| Crystal | Symmetry | Theory | Result |
|---|---|---|---|
| AlNiCoV | #216 | r²SCAN | net spin moment 0.75 Bohr magnetons per atom |
| BiFeCr2O8 | C2/m | r2SCAN+U | m_e* (11° from [101]) 0.92 m0; m_e* along b 2.9 m0; m_e* (7° from [10−1]) 5.1 m0 |
| C₂₅H₂₄AgN₈O₃P | #1 | r2SCAN+rVV10 | m_e* 13.00 m0 |
| Eu₂C₃O₉ | #5 | r2SCAN shifted to the HSE06 gap | refractive index extrapolated to infinite wavelength 1.71; electronic part of the relative permittivity (ε_el) 2.94; n(589 nm) 1.79; optical anisotropy Δn in the long-wavelength limit 0.016; Δn(589 nm) 0.022; reciprocal dispersive power 8.6 |
| ZnPb₂O₂I₂ | #12 | r2SCAN + spin-orbit coupling | SOC-induced valence-band spin splitting 0.00 meV; valence-band linear Rashba/Dresselhaus spin-splitting coefficient 0.00 eV Å; conduction-electron spin splitting 0.00 meV; k-linear conduction-band spin-splitting coefficient 0.00 eV Å |
| Pd2Pt3Cu4 | C2/m | r²SCAN | plasma frequency 4.05 eV; rms Fermi velocity ⟨v_F²⟩^(1/2) 3.49 ×10⁵ m/s; resistivity–mean free path product (ρλ) 12.8 ×10⁻¹⁶ Ω m²; minimum plasma frequency 3.52 eV; maximum Drude plasma frequency 4.54 eV; resistivity scaling figure of merit ρλ for the best axis 11.4 ×10⁻¹⁶ Ω m² |
| C14 Mn₂Nb | - | r²SCAN | minimum Mn–Mn interatomic distance 2.44 Å; d_NN(Nb–Mn) 2.91 Å |
| Sm₃NaGeS₇ | #173 | r2SCAN shifted to the HSE06 gap | refractive index extrapolated to infinite wavelength 2.52; electronic part of the relative permittivity (ε_el) 6.34; n(589 nm) 2.66; optical anisotropy Δn in the long-wavelength limit 0.022; Δn(589 nm) 0.024; reciprocal dispersive power 14 |